DFT results

## YMoGa (#129)
SevenNet-l3i5 (machine-learned potential) results
remark: doubtful: it relaxed to a cell whose proportions differ from the given one's by over 8%
lowest zone-center optical phonon frequency (negative if imaginary): 95.44 cm^-1

## HfZrCSe (P63mc), on the lattice of HfZrCS
DFT (r2SCAN) results
ρ(300 K): 13.3 micro-ohm cm

## Sb2OSTe (#12)
r2SCAN+D3(BJ) results
average distance between Te and its 3 nearest neighbours: 2.953 Å

## Ru4Al3In9 (#1), +2.4% (001) biaxial strain
DFT (r2SCAN) results
energy difference ΔE with respect to the unstrained lattice: 11.90 meV/atom
⟨σ_∥⟩ (tension positive): 3.587 GPa